With GGA-PBEsol, we obtain for MoWN2 (P3m1) (remark: doubtful: it includes the strain energy of another functional's geometry) a ΔHf of -0.72 eV/atom.
With GGA-PBE, we obtain for magnesium sulfide (MgS) (P3m1) (+1% equibiaxial strain in (0001)) a unit-cell edge length a of 4.074 Å, a lattice constant c of 26.04 Å, a density of 2.000 g cm⁻³, an average nearest-neighbour interatomic distance of 2.471 Å, a minimum first-shell coordination distance d_min of S of 2.464 Å and a longest S–neighbour distance in the first coordination sphere of 2.481 Å. When unstrained MgS (NaCl type, Fm-3m) is measured, the density is 2.66 g/cm³.
With DFT-LDA, we obtain for Cs2Al2Br3F3 (R3m) a calculated bandgap of 2.45 eV.
Calculations on RbPb2PBr2 (P-6m2) with GGA-PBE (remark: without LO-TO splitting) yield a highest optical phonon frequency at Γ of 200 cm-1.